Calculated properties

## V_O + H + F complex near the a-Al2O3/a-SiO2 interface, distance from interface 1 into the amorphous Al2O3: 1.2 Å
HSE06 results
remark: one site in one model
net spin moment (charge state +2): 0.00 μB

## Ga vacancy near the GaN(1-100)/SiO2 interface, in the GaN, 0.6 Å away from interface 2, site bonded to 3 nitrogen and 1 oxygen atoms
HSE06 results
remark: one site in one model
net spin moment (charge state -3): 0.00 μB
shortest distance across the vacancy, O-N (charge state -3): 3.02 Å